First-principles data

Crystal  Space group  System  Theory  Result
trigonal Mg3Sb2  -  temperature: 900, bands: hse06, carriers: holes, doping: 19  r²SCAN's bands fitted to HSE06's (with spin-orbit coupling)  HSE06+SOC band gap of the bands used 0.48 eV
B1 HfN  -  -  the Boltzmann equation for a metal (r²SCAN, scaled by Ziman's formula, with PBEsol's spin-orbit correction)  r2SCAN Ziman electron-phonon resistivity at 77 K, SOC-corrected where applicable 2.31 micro-ohm cm
Ho3SnTe2  #12  -  optB86b-vdW  volumetric mass density 8.38 g/cm3; energy relative to competing phases -10 meV atom⁻¹; density of states at the Fermi level 0.32 per eV per atom
PrMgTl  P-62m  -  DFT (r2SCAN)  volumetric mass density 7.42 g/cm3; energy relative to competing phases -66 meV atom⁻¹; density of states at the Fermi level 0.11 per eV per atom